Computed values

Q: What does PET-MAD-S 1.6+D3(BJ) (machine-learned potential) give for CCl<sub>3</sub>F in No. 62?
A: The enthalpy of formation is -0.73 eV per atom.

Q: What does r2SCAN-L give for Cu<sub>7</sub>Pb in No. 225?
A: The enthalpy of formation is 0.20 eV per atom.

Task: estimate the PET-OMAD-S (machine-learned potential) result for Na2BeGeAs2 in P3m1.
Answer: enthalpy of formation -0.31 eV per atom

Q: What does MS1 give for PbSiAs<sub>2</sub> in No. 122?
A: The enthalpy of formation is 0.08 eV per atom.

Q: What does r2SCAN give for CoReS<sub>4</sub> in No. 65?
A: The enthalpy of formation is -0.26 eV per atom.

Q: What does PBEsol give for silver indium sulfide in No. 38?
A: The enthalpy of formation is -0.35 eV per atom.

Task: estimate the PBEsol+D3(BJ) result for C4H15B11Br6Si in P-1 (remark: doubtful: it includes the strain energy of another functional's geometry).
Answer: enthalpy of formation -0.34 eV per atom

Task: estimate the PBEsol result for SnHg<sub>3</sub>STe<sub>3</sub> in No. 156.
Answer: enthalpy of formation -0.16 eV per atom

Task: estimate the SOGGA result for Ta<sub>3</sub>Mn<sub>7</sub>FeAl in No. 156.
Answer: enthalpy of formation -0.29 eV per atom

Q: What does BEEF-vdW give for CaZrTeO<sub>6</sub> in No. 149?
A: The enthalpy of formation is -2.38 eV per atom.

Task: estimate the PBEsol result for CsNaTeSe in No. 156.
Answer: enthalpy of formation -0.76 eV per atom

Q: What does rMS-RPBEl give for Ti<sub>2</sub>CrMo in No. 123 (remark: doubtful: it includes the strain energy of another functional's geometry)?
A: The enthalpy of formation is 0.02 eV per atom.

Task: estimate the vdW-DF-cx result for Ba3Nb2ZrO9 in P-3m1 (remark: doubtful: it includes the strain energy of another functional's geometry).
Answer: enthalpy of formation -3.41 eV per atom

Task: estimate the LDA result for Li<sub>2</sub>ReI<sub>6</sub> in No. 162 (remark: not the ground state; doubtful: it includes the strain energy of another functional's geometry).
Answer: enthalpy of formation -0.81 eV per atom

Task: estimate the PBEsol result for Mg<sub>2</sub>GdPd in No. 139.
Answer: enthalpy of formation -0.26 eV per atom

Task: estimate the OFR2 result for Hg3ZnS2Te2 in P3m1.
Answer: enthalpy of formation -0.26 eV per atom

Task: estimate the optB88-vdW result for Ga<sub>7</sub>As<sub>6</sub>Sb in No. 160 (remark: doubtful: it includes the strain energy of another functional's geometry).
Answer: enthalpy of formation -0.29 eV per atom

Task: estimate the r2SCAN result for HfTiAs in No. 189.
Answer: enthalpy of formation -0.96 eV per atom

Q: What does HSE06 give for Ta<sub>4</sub>V<sub>3</sub> in No. 191?
A: The enthalpy of formation is -0.08 eV per atom.

Task: estimate the SevenNet-0 (machine-learned potential) result for Ni<sub>8</sub>In<sub>2</sub>Sb in No. 12.
Answer: enthalpy of formation -0.02 eV per atom

Q: What does r2SCAN give for La4BiAs2Te in P-1?
A: The enthalpy of formation is -1.72 eV per atom.

Q: What does r2SCAN give for Fe8GaC4 in I4/m (remark: doubtful: it includes the strain energy of another functional's geometry)?
A: The enthalpy of formation is 0.26 eV per atom.

Task: estimate the WC result for Ba<sub>3</sub>GaO in No. 221.
Answer: enthalpy of formation -1.35 eV per atom

Task: estimate the HSE06 result for PtGeNiSi<sub>3</sub> in No. 6 (remark: doubtful: it includes the strain energy of another functional's geometry).
Answer: enthalpy of formation -0.20 eV per atom